First-principles data

crystal; symmetry; case; functional; remark; result
niobium(III) nitride (NbN); P-6m2, No. 187; silicon dopant on a nitrogen site (Si_N); DFT-r2SCAN; -; "QTAIM atomic charge q(Si) -0.59 e; Si site moment, m(Si) 0.0 μB; defect relaxation volume 11.7 Å3; shortest silicon-niobium distance 2.35 Å; shortest silicon-nitrogen distance 2.93 Å"
iodine–tungsten neutral-atom pair in isolation; -; lowest electronic state found, relative to the separated-atom limit; scalar-relativistic PBE0; "not checked against measurements; lacks spin-orbit coupling, which matters here"; "E_int at R = 1.2 Å 134.1 eV; E_int at R = 1.3 Å 89.98 eV; E_int at R = 1.4 Å 60.57 eV; E_int at R = 1.5 Å 39.81 eV; E_int at R = 1.6 Å 25.70 eV; E_int at R = 1.8 Å 9.563 eV"
Mg at the Σ9 (221)[1-10] symmetric tilt grain boundary in fcc Cu; -; 1.3 solute atoms per nm²; RPBE; the same calculation in r2SCAN missed its lab check; segregation energy at the most stable site, relative to the most stable site in bulk Cu (negative = bound) -0.27 eV
Ge-Sn bond oxidation in an aqueous medium with H2O2 as the oxidizing agent (GeSn represented by a GeF3-SnH3 cluster); -; 3 more waters included explicitly, 1 mol dm⁻³ etchant, oxidation proceeds stepwise; r²SCAN-D4/SMD//B3LYP-D4; this method missed its lab check; "Gibbs energy change ΔG for forming the prereaction complex from the separated reactants at 25 °C 21.7 kJ mol⁻¹; ΔG(IM1) vs. separated reactants (bond intact, 25 °C) 25.7 kJ mol⁻¹; Gibbs energy of the second transition state relative to the separated reactants (Ge-O forms and Sn-O breaks, 25 °C) 34.3 kJ/mol; Gibbs free energy change from the separated reactants to the second intermediate, an adduct, at 25 °C 22.5 kJ mol⁻¹; Gibbs energy of the third transition state relative to the separated reactants (Sn-O forms, Ge-Sn breaks and Ge-O breaks, 25 °C) 71.0 kJ/mol; Gibbs energy of the third intermediate relative to the separated reactants (with the bond broken and nothing in its place, 25 °C) 24.8 kJ/mol"
(001) facet of CuCl2; -; reaction Cu(hfac)* + Cl* + Hhfac(g) → Cu(hfac)2* + HCl(g) at a top Cu atom (originally bonded to 4 Cl), surface area of 1.67 nm² per cell; RPBE//r²SCAN+rVV10; "not checked against measurements; a lower magnetic state may exist; its electronic state is in doubt"; reaction energy for uptake of the ligand 0.84 eV
bare W(110) slab; -; "C atom (in C6H17N3Si; bonded to 2 H and N, and to 3 W of the surface) of reacted SiH(NMe2)3 (split into C6H18N3Si (on W) and H (on W)), at a coverage of 0.88/nm²"; RPBE ΔSCF on r²SCAN+rVV10 geometries; "not checked against measurements; other products may be lower"; C 1s binding energy shift with respect to C bound to 3 H and one N in gaseous tris(dimethylamino)silane after addition of the adsorbate-free substrate's work function -0.92 eV
w-aluminium nitride; -; zinc dopant on an aluminum site (Zn_Al), charge-state-specific ground-state geometry; DFT-HSE06; not checked against measurements; "defect level E(0/-1) − Ev, hydrostatic strain with ΔV/V₀ = -1.5% 0.904 eV; defect level E(0/-1) − Ev, hydrostatic strain with ΔV/V₀ = +1.5% 0.903 eV; (0/-1) charge transition level above the VBM at -2% biaxial strain in the (001) plane 0.962 eV; (0/-1) charge transition level above the VBM at +2% biaxial strain in the (001) plane 0.810 eV; (0/-1) charge transition level above the VBM at -1% strain under uniaxial stress along [100], most favorable defect orientation 0.920 eV; (0/-1) charge transition level above the VBM at +1% strain under uniaxial stress along [100], most favorable defect orientation 0.885 eV"
amorphous SiO2 with 4.1 OH groups/nm²; -; "Si atom (in a molecule with no bond to the surface; bonded to N and 3 C; one of 2 alike) of intact adsorbed SiMe3(NHSiMe3), at a coverage of 0.69/nm²"; PBEsol ΔSCF on r²SCAN+rVV10 geometries; "not checked against measurements; one small patch, and a learned potential made the glass; the surface is metastable, as it has a lower form"; core-level Si 2p3/2 binding-energy shift (relative to Si bonded to N and 3 C in gaseous SiMe3(NHSiMe3)) -0.19 eV
gas-phase dissociative electron attachment e⁻ + ZrCpF2 → ZrCpF⁻ + F; -; -; B2GP-PLYP-D3(BJ)//ωB97X-D3(BJ); "not checked against measurements; a ground state's spin is unsure"; thermodynamic threshold (T = 0 K) 6.20 eV
gas-phase dissociative electron attachment e⁻ + CF3C≡CF → C3F3 + F⁻; -; parent molecule: tetrafluoropropyne; PBE0-D3(BJ)//ωB97X-D3(BJ); not checked against measurements; thermodynamic threshold (T = 0 K) 1.47 eV
dissociative electron ionisation of an isolated BiOF molecule giving neutral BiO, F⁺ and 2 outgoing electrons; -; -; CCSD(T)//ωB97X-D3(BJ); not checked against measurements; thermodynamic threshold (T = 0 K) 21.26 eV
freestanding ZrO2 membrane with (011) faces and 8 cation layers, derived from the monoclinic P21/c polymorph; -; 3 O removed per 38 Å² of each surface, with 2 F added in place of each; r²SCAN+rVV10; not checked against measurements; "mean bond length of F bound to 4 cations (inside the film) 2.42 Å; mean Bader charge of F bound to 4 cations (inside the film) -0.82 e"
amorphous InGaZnO4 of low density (5.24 g/cm³); -; O atom (neighbours In at 2.13 Å (which has 5 O), In at 2.15 Å (6 O), In at 2.16 Å (6 O)), defect-free, quenched sample 2, 1 eV broadening, energy scale calibrated to ZnO's measured peak; r²SCAN with a full core hole; "such values missed their lab check; a learned potential made the glass"; "O K-edge onset energy (σ = 0.25 Mb) 531.37 eV; intensity-weighted mean energy of the O K-edge absorption (528–548 eV) 538.18 eV; O K-edge XAS peak position (1st of 3 peaks) 533.3 eV; hν at the 2nd of 3 O K-edge absorption maxima 538.2 eV; O K-edge XANES peak position (peak 3 of 3) 544.2 eV"
AlN (wurtzite), In content 4.17% and La content 4.17% of cation sites; -; fully relaxed, single Al44In2La2N48 SQS, single domain; DFT-r2SCAN; the same calculation in r2SCAN+rVV10 missed its lab check; "piezoelectric coefficient d33 5.4 pm/V; piezoelectric coefficient d31 -2.3 pm/V; piezoelectric coefficient d15 -3.7 pm/V; d33,f of a substrate-clamped film along the c axis 4.02 pm/V"
surface decomposition of Si2Cl6* to SiCl2SiCl3* + Cl* on the Si termination of CoSi2(111); -; -; RPBE//rev-vdW-DF2; the reactant is unbound in this method, so this means little; activation energy from the adsorbed reactant 1.33 eV
CsCl-type NiAl(100), Al termination, smooth bare surface; -; single primitive cell in the surface plane, no lateral supercell; DFT-r2SCAN; -; first interlayer spacing relaxation (negative if contracted) -7.9 %
gas-phase ligand-exchange TS for HfCl4 + SiH2I2 → HfCl3I + SiH2ClI; -; singlet reaction channel; ωB97X-D3(BJ); -; "imag. freq. (abs. value) 115 cm-1; Hirshfeld fragment charge (first reactant) -0.06 e"
bare Si(100), with buckled dimers (p(2×2)); -; "Br atom (in Br3Si; bonded to Si; one of 3 alike) of reacted SiBr4 (split into Br3Si (on Si) and Br (on Si)), coverage 0.85 per nm²"; r²SCAN ΔSCF on r²SCAN+rVV10 geometries; "its lab check passed, but had no case like this; other products may be lower"; binding energy Eb of the bromine 3d5/2 level with respect to the vacuum level of the surface without adsorbates (calibrated to one measured line) 74.88 eV
the aqueous conversion of [BiCl(OH)(H2O)4]⁺ (pentagonal pyramidal, singlet) to [BiCl(OH)(H2O)2]⁺ (seesaw, singlet); -; balanced by liquid water; PBE0-D3(BJ)/SMD//B3LYP-D4 with no outer waters; not checked against measurements; Gibbs energy change under standard-state conditions at 25 °C -8.1 kJ mol⁻¹
H/Ge(001)-(2×1); -; "band of the symmetric Ge-H stretch of GeH2 bonded to two Ge (2 modes per cell) at the reacting site before the step H* + H* → H2(g) (with both atoms from the first of two neighbouring top atoms that aren't dimerised (GeH-H and GeH-H); each site atom also has an outer H), in-plane cell area of 2.6 nm²"; rev-vdW-DF2; not checked against measurements; IR intensity per cell with the field normal to the surface 27 km/mol
the intermediate in the aqueous cleavage of the Si-O bond of Si(OH)3-OH by OH⁻; -; "3 further explicit waters, etchant at 1 mol/L, associative path; at this point: adduct"; B3LYP-D4/C-PCM; -; length of the Si–O bond to the leaving group 1.765 Å
Nb2CP MAX phase; -; structure optimized with r2SCAN; DFT-HSE06; -; ⟨vF⟩ 7.68 ×10⁵ m/s
BaTiO3 perovskite; -; (111) layer, -2% equibiaxial strain, R3m monodomain, pc axes a ≤ b ≤ c, constant-strain conditions at 0 K; DFT-PBEsol; "the same calculation in r2SCAN+rVV10 missed its lab check; the cell is polar, so this may be a frozen ferroelectric's response"; "large-signal out-of-plane permittivity over ±1 MV/cm 58.2; induced OOP polarization at 1 MV/cm (dielectrically stiffer sense) 4.27 μC/cm²; energy stored per unit volume at a through-thickness field of 1 MV/cm of the stiffer polarity 2.07 J/cm³"
RuAl; Pm-3m; free-standing 1.05 nm thick (110) film, 5 atomic layers, with 7.9 Cl atoms/nm² adsorbed in an ordered layer on the top face, 300 K, current along [001], by projection on atomic spheres; DFT-r2SCAN; "magnetic here, unlike the bulk, perhaps spuriously; functionals differ widely on its moments; the adsorbed atoms are so close that they probably repel and overlap"; "relative contribution of adsorbed chlorine to the ballistic conductance 1.0 %; ballistic conductance projected onto layer 1 from the top (Al + Ru), normalized to the total 16.9 %; ballistic conductance projected onto layer 2 from the top (Al + Ru), normalized to the total 17.8 %; ballistic conductance projected onto layer 3 from the top (Al + Ru), normalized to the total 20.2 %; ballistic conductance projected onto layer 4 from the top (Al + Ru), normalized to the total 20.9 %; ballistic conductance projected onto layer 5 from the top (Al + Ru), normalized to the total 23.1 %"